First-principles data

InGaZnO4 with an amorphous structure, O atom (neighbours Ga at 1.88 Å (which has 5 O), Zn at 2.10 Å (5 O), In at 2.14 Å (5 O), In at 2.35 Å (5 O); 2.62 Å from the defect) at an O vacancy (charge 0; the missing O was bonded to 3 In and 1 Zn; nearest metals Zn at 1.6 Å, In at 2.0 Å, In at 2.3 Å, In at 2.5 Å and Zn at 3.0 Å), broadening of 1 eV, energy axis shifted so the ZnO peak matches experiment by r2SCAN with half a core hole (remark: such values missed their lab check; a learned potential made the glass) => oxygen K-edge XAS onset (0.25 Mb cross-section threshold) 531.05 eV, O K-edge XAS centroid (528–548 eV) 538.67 eV, O K-edge XAS peak position (1st of 4 peaks) 531.9 eV, energy of the 2nd of 4 maxima in the oxygen K-edge X-ray absorption spectrum 534.7 eV, energy of the 3rd of 4 peaks in the O K-edge XAS spectrum 540.0 eV, 4th peak energy in O K-XANES (of 4 peaks) 544.8 eV
amorphous oxide with a metal composition of In:Ga:Zn = 1:1:4, Zn atom (neighbours O at 1.91, 2.05, 2.05 and 2.07 Å; nearest metal Ga at 2.68 Å; 2.16 Å from the defect) at an O vacancy (charge +2; the missing O was bonded to 4 Zn; nearest metals Zn at 2.0 Å, Zn at 2.1 Å, Zn at 2.2 Å, Zn at 2.8 Å and Zn at 3.3 Å) by LAK ΔSCF on r2SCAN geometries (remark: not checked against measurements; a learned potential made the glass; without the cell's charged background, about 0.2 eV higher per unit of positive charge) => Zn 2p core-level binding energy shift relative to the Zn average in the defect-free film 0.47 eV